Computed values

Ti3CrN4 in Pmmm, neutral Ti vacancy (site 1 of 2), 32-atom cell, from the pure elements | DFT (r2SCAN) | E_f: 3.6 eV
Pd3CuZn in Cmcm | DFT (LDA) (remark: doubtful) | density of states N(E) averaged over approximately E_F ± 0.2 eV: 0.460 states/eV per atom
Pd3AuTe8 in #12, copper substituting for gold, 1 in 4 | DFT (PBEsol) | energy of substitution: 0.2 eV
Ru2PtGa4 in #139, neutral ruthenium antisite on the gallium site, 28-atom cell, from the pure elements | DFT (r2SCAN) | E_f: 2.0 eV
Cd3HgMg2O6 in #1 | revTPSS (remark: doubtful: it includes the strain energy of another functional's geometry) | enthalpy of formation: -1.4 eV/atom
Na2CuAs in #63, neutral copper vacancy, 32-atom cell | DD-RSH-CAM | calculated energy of the lowest unoccupied state relative to the highest occupied state: 0.000 eV
La4GeP2 in Cmcm | DFT (r2SCAN) | enthalpy of formation: -1.3 eV/atom
Ru3Cu8 in C2/m | DFT (r2SCAN) | density of states N(E) averaged over approximately E_F ± 0.4 eV: 0.943 states/eV per atom
HgGa2S2Se2 in #5 | HSEsol | calculated largest gap near E_F: 2.154 eV | calculated energy of the lowest unoccupied state relative to the highest occupied state: 2.154 eV
PdAl2 in #225, lead substituting for aluminum, 1 in 32 | DFT (r2SCAN) (remark: doubtful) | density of states N(E) averaged over approximately E_F ± 0.4 eV: 0.316 states/eV per atom
YNi4Sb2 in #136 | DFT (PBEsol) | atomic volume: 16 Å3/atom
O1-nickel(IV) oxide | evGW0@r²SCAN | calculated largest gap near E_F: 2.410 eV | calculated energy of the lowest unoccupied state relative to the highest occupied state: 2.410 eV
SnGeS2Se2 in #156, neutral selenium antisite on the germanium site, 24-atom cell, from the pure elements | PBEsol+D3(BJ) (remark: doubtful: it includes the strain energy of another functional's geometry) | E_f: 0.9 eV
Cs2TaBr2Cl2I2 in #69 | hybrid DFT (HSE06) (remark: doubtful: a missing or small moment may come from starting with too little spin, or none) | calculated bandgap energy: 0.0 eV
KLiRhF6 in #149 | r²SCAN+D3(BJ) (remark: doubtful) | electron effective mass: 7.09 m₀
Mg5NiO6 in #12, neutral magnesium vacancy (site 1 of 3), 36-atom cell, from the pure elements | r²SCAN+rVV10 (remark: doubtful: it includes the strain energy of another functional's geometry) | E_f: 6.8 eV